P-substituted 2H-MoTe₂ (P63/mmc, 2.08% of Te replaced, N_P = 5.4×10²⁰ cm⁻³), bulk layered crystal, periodic array of neutral dopants, at the undoped r2SCAN+rVV10 lattice, site symmetry 3m / r2SCAN+rVV10 (remark: not checked against measurements) / mean nearest-neighbor distance of P 2.396 Å / displacement of P from the lattice site 0.43 Å / magnetic moment per dopant 0.94 μB / mean nearest-neighbor distance of the replaced atom in the undoped host 2.722 Å
2H-MoS2 (P63/mmc) with P on 2.08% of the S sites (7.7×10²⁰ cm⁻³), bulk layered crystal, periodic array of neutral dopants, at the undoped r2SCAN+rVV10 lattice, site symmetry 3m / r2SCAN+rVV10 (remark: not checked against measurements) / mean nearest-neighbor distance of P 2.425 Å / displacement of P from the lattice site 0.05 Å / mean nearest-neighbor distance of the replaced atom in the undoped host 2.405 Å